Calculated properties

Pt9ZrY2 (P4/mmm) by r2SCAN meta-GGA → reflectance at 450 nm 63 %, reflectance at 550 nm 61 %, reflectance at 633 nm 56 %, reflectance at 650 nm 56 %
Al4Pt2Zr (Pnma) by r2SCAN meta-GGA → reflectance at 450 nm 49 %, reflectance at 550 nm 50 %, reflectance at 633 nm 50 %, reflectance at 650 nm 51 %
ScGeSe (P4/nmm) by r2SCAN meta-GGA → reflectance at 450 nm 42 %, reflectance at 550 nm 40 %, reflectance at 633 nm 52 %, reflectance at 650 nm 53 %
HgCsBr3 (Pm-3m) by r2SCAN+rVV10 → reflectance at 450 nm 17 %, reflectance at 550 nm 15 %, reflectance at 633 nm 15 %, reflectance at 650 nm 15 %
Zn9CuNi2 (P-1) by r2SCAN meta-GGA → reflectance at 450 nm 63 %, reflectance at 550 nm 59 %, reflectance at 633 nm 54 %, reflectance at 650 nm 54 %
Zn9Ru2Ca3 (Immm) by r2SCAN meta-GGA → reflectance at 450 nm 59 %, reflectance at 550 nm 59 %, reflectance at 633 nm 61 %, reflectance at 650 nm 62 %
Al2PtPd5 (Pbam) by r2SCAN meta-GGA → reflectance at 450 nm 59 %, reflectance at 550 nm 65 %, reflectance at 633 nm 61 %, reflectance at 650 nm 60 %
Rh6RuTi (P4/mmm) by r2SCAN meta-GGA → reflectance at 450 nm 73 %, reflectance at 550 nm 74 %, reflectance at 633 nm 74 %, reflectance at 650 nm 73 %
Ir5Sc2P2 (P4/mmm) by r2SCAN meta-GGA → reflectance at 450 nm 53 %, reflectance at 550 nm 57 %, reflectance at 633 nm 58 %, reflectance at 650 nm 58 %
Y4NSeS2 (P2/m) by r2SCAN meta-GGA → reflectance at 450 nm 14 %, reflectance at 550 nm 49 %, reflectance at 633 nm 57 %, reflectance at 650 nm 58 %
LaPd4Zn8 (I4/mmm) by r2SCAN meta-GGA → reflectance at 450 nm 54 %, reflectance at 550 nm 61 %, reflectance at 633 nm 69 %, reflectance at 650 nm 70 %
Mg6Zn5Al (Cmmm) by r2SCAN meta-GGA → reflectance at 450 nm 83 %, reflectance at 550 nm 76 %, reflectance at 633 nm 79 %, reflectance at 650 nm 81 %